{"compound": "a-In-Zn-O (cation ratio In:Zn = 2:1)", "system": "Zn atom (bonded to 3 O; to 4 O without the defect; 2.43 Å from the defect) at interstitial H (charge -1; as a hydroxyl; nearest metals Zn at 2.4 Å, Zn at 2.6 Å, In at 2.7 Å, In at 2.8 Å and In at 2.8 Å)", "method": "r2SCAN meta-GGA", "remark": "not checked against measurements; a learned potential made the glass; it may ionize in a larger cell; metals trap two of the electrons, and in HSE06 such forms are almost never as stable as charge +1; without the cell's charged background, about 0.2 eV higher per unit of positive charge; with the core hole its sign may differ", "initial-state Zn 1s core-level shift (CLS) from the mean Zn binding energy in the defect-free film [eV]": 0.72, "initial-state Zn 1s core-level shift (CLS) from the same atom's binding energy in the pristine structure [eV]": 0.42}
{"compound": "a-Ga-Zn-O (cation ratio Ga:Zn = 2:1)", "system": "Zn atom (bonded to 4 O and 1 H; to 5 O without the defect; 2.00 Å from the defect) at an O vacancy holding one H (charge -1; as H on metal; the missing O was bonded to 2 Ga and 1 Zn; nearest metals Ga at 1.7 Å, Zn at 2.0 Å, Ga at 2.5 Å, Zn at 3.0 Å and Ga at 3.1 Å)", "method": "r2SCAN meta-GGA", "remark": "not checked against measurements; a learned potential made the glass; metals trap two of the electrons; without the cell's charged background, about 0.2 eV higher per unit of positive charge; with the core hole its sign may differ", "initial-state Zn 1s core-level shift (CLS) from the mean Zn binding energy in the defect-free film [eV]": 0.25, "initial-state Zn 1s core-level shift (CLS) from the same atom's binding energy in the pristine structure [eV]": 0.07}